Q: What does r²SCAN+rVV10 give for Ba3BiN in P63/mmc (at 300 K)?
A: The median v$_{g}$ of heat-carrying phonons along the κ$_{max}$ direction is 1.9 km/s and the median τ$_{ph}$ (heat carriers, highest-κ direction) is 5.1 ps.

Q: What does r²SCAN+rVV10 give for BaAgAuGeS4 in C2 (at 300 K)?
A: The median group velocity of heat-carrying phonons along the direction of lowest thermal conductivity is 0.93 km/s and the τ$_{median}$ of heat carriers along the axis of smallest κ is 10 ps.

Q: What does r²SCAN+rVV10 give for monoclinic Br$_{3}$Ir in C2/m (for T = 300 K)?
A: The median v$_{g}$ of heat-carrying phonons along the κ$_{max}$ direction is 1.6 km/s and the median τ$_{ph}$ (heat carriers, highest-κ direction) is 25 ps.

Q: What does r²SCAN+rVV10 give for tetragonal GeRb$_{2}$Se$_{4}$Zn in I-42m (for T = 600 K)?
A: The median v$_{g}$ of heat-carrying phonons along the κ$_{max}$ direction is 1.6 km/s and the median τ$_{ph}$ (heat carriers, highest-κ direction) is 2.5 ps.

Q: What does r²SCAN+U+rVV10 give for O1-NiO$_{2}$ (for T = 300 K)?
A: The median group velocity of heat-carrying phonons along the direction of lowest thermal conductivity is 1.5 km/s and the τ$_{median}$ of heat carriers along the axis of smallest κ is 31 ps.

Task: estimate the r²SCAN+U result for BaCo3O6 in C2/m (at 600 K).
Answer: median v$_{g}$ of heat-carrying phonons along the κ$_{max}$ direction 3.8 km/s and median τ$_{ph}$ (heat carriers, highest-κ direction) 2.6 ps

Q: What does r²SCAN+U+rVV10 give for monoclinic H$_{2}$O$_{3}$V in C2/c (for T = 300 K)?
A: The median group velocity of heat-carrying phonons along the direction of lowest thermal conductivity is 2.4 km/s and the τ$_{median}$ of heat carriers along the axis of smallest κ is 13 ps.

Q: What does r²SCAN give for orthorhombic InS in Pnnm (for T = 600 K)?
A: The median group velocity of heat-carrying phonons along the direction of lowest thermal conductivity is 1.4 km/s and the τ$_{median}$ of heat carriers along the axis of smallest κ is 21 ps.

Task: estimate the r²SCAN+rVV10 result for PbHfS3 in Pnma (at 300 K).
Answer: median v$_{g}$ of heat-carrying phonons along the κ$_{max}$ direction 1.5 km/s and median τ$_{ph}$ (heat carriers, highest-κ direction) 7.7 ps

Task: estimate the r²SCAN result for K2Ti4O9 in C2/m (at 600 K).
Answer: median group velocity of heat-carrying phonons along the direction of lowest thermal conductivity 2.4 km/s and τ$_{median}$ of heat carriers along the axis of smallest κ 4.2 ps

Task: estimate the r²SCAN result for monoclinic AgO$_{4}$Te in P2$_{1}$/c (for T = 600 K).
Answer: median group velocity of heat-carrying phonons along the direction of lowest thermal conductivity 1.7 km/s and τ$_{median}$ of heat carriers along the axis of smallest κ 8.5 ps

Q: What does r²SCAN give for YCuF5 in C2/c (at 300 K)?
A: The median v$_{g}$ of heat-carrying phonons along the κ$_{max}$ direction is 3.1 km/s and the median τ$_{ph}$ (heat carriers, highest-κ direction) is 1.2 ps.